Computed values

Hg1 Mg1 S2 (010) surface in Cm, #8, outermost layer Hg1 Mg1 S2, subsurface Hg1 Mg1 S2, from the bulk band edges; HSE; electron affinity (EA) 4.37 eV
filled skutterudite UFe4P12 (110) surface, outermost layer P, subsurface 2 P, from the bulk band edges; r²SCAN; electron affinity (EA) 4.51 eV
patronite VS4 in C2/c, (11-1) surface, ending in 2 S over S, from the bulk band edges; r2SCAN+rVV10; electron affinity (EA) 3.87 eV
Ge2 N6 Sr5 (11-1) surface in C2/c, #15, outermost layer Sr, subsurface N, from the bulk band edges; r²SCAN; electron affinity (EA) 0.59 eV
CoNbO4 in C2/m, (100) surface, ending in O over Nb, from the bulk band edges; HSE; electron affinity (EA) 7.31 eV
MgTa2N4 in Cmcm, (100) surface, ending in 0.5 N (out of MgTa2N4) over MgTa2N3.5 (out of MgTa2N4) and MgTa2N4, from the bulk band edges; HSE; electron affinity (EA) 5.39 eV
GaRhO3 in R-3, (01-12) surface, ending in 2 O over Ga, from the bulk band edges; HSE; electron affinity (EA) 3.02 eV
Ba4AgAuO6 in Cmcm, (100) surface, ending in O over O and 2 Ba, from the bulk band edges; r²SCAN; electron affinity (EA) 0.69 eV
Ba1 Co1 O5 Sm2 (011) surface in Immm, #71, outermost layer half a plane of Ba, subsurface O, from the bulk band edges; HSE (remark: 4f levels left out); electron affinity (EA) 0.17 eV
Ag2Cr2GeS6 in C2/m, (13-1) surface, ending in 3 S over Ag2Cr2Ge, from the bulk band edges; r²SCAN; electron affinity (EA) 4.49 eV
orthorhombic Sr2Ge in Pnma, (101) surface, ending in Sr over Ge, from the bulk band edges; HSE; electron affinity (EA) 1.94 eV
Ca5 O14 Te3 (110) surface in Cmce, #64, outermost layer O, subsurface Ca, from the bulk band edges; r²SCAN; electron affinity (EA) 2.18 eV
Ba2 F6 Ni1 (001) surface in I4/mmm, #139, outermost layer half a plane of Ba, subsurface 2 F, from the bulk band edges; r2SCAN+U; electron affinity (EA) -1.15 eV
C2H10F10N2Np2 (100) surface in C2/c, #15, outermost layer F, subsurface 2 F, from the bulk band edges; r2SCAN+rVV10; electron affinity (EA) 5.31 eV
Ba3 Hf2 O9 Ti1 (10-10) surface in P-3m1, #164, outermost layer half a plane of O, subsurface BaTiO, from the bulk band edges; HSE; electron affinity (EA) 2.59 eV
Cs1 Mo1 N3 O11 (10-1) surface in C2, #5, outermost layer 2 O, subsurface O (out of ON), ON, N (out of ON) and O, from the bulk band edges; r²SCAN; electron affinity (EA) 5.30 eV